First-principles data

We ran r2SCAN on an O atom (bonded to 1 In, 1 Ga and 1 Zn; to 1 In, 1 Ga and 2 Zn without the defect; 1.81 Å from the defect) at interstitial H (charge -1; as a hydroxyl; nearest metals Zn at 2.3 Å, In at 2.6 Å, Zn at 2.9 Å, In at 2.9 Å and Ga at 2.9 Å) in low-density a-InGaZnO4 (ρ = 5.53 g/cm³) (remark: not checked against measurements; a learned potential made the glass; metals trap two of the electrons, and in HSE06 such forms are almost never as stable as charge +1; without the cell's charged background, about 0.2 eV higher per unit of positive charge; with the core hole its sign may differ) and found that its initial-state ΔBE(O 1s) vs. the O mean in the defect-free film is -0.23 eV and its initial-state O 1s core-level binding energy shift relative to the same atom in the defect-free structure is -0.15 eV.